DFT results

Calculations on SiBr3I adsorbed on Si-terminated Mo5Si3(110) with rev-vdW-DF2 yield a nearest surface Mo distance from adsorbate I of 2.81 angstrom, a bromine–silicon bond length in the adsorbate of 2.23 angstrom and a silicon–iodine bond length in the adsorbate of 2.67 angstrom.
With rev-vdW-DF2, we obtain for CH₃CH₂I adsorbed on O-precovered Mo(110) with 10.7 O atoms per nm² (slab area 1.12 × 10⁻¹⁴ cm² per cell) (remark: the layer has a lower arrangement that the search missed) a nearest surface Mo distance from adsorbate I of 2.89 angstrom, a carbon–hydrogen bond length in the adsorbate of 1.10 angstrom, a C–C bond length in the adsorbate of 1.50 angstrom and a carbon–iodine bond length in the adsorbate of 2.27 angstrom.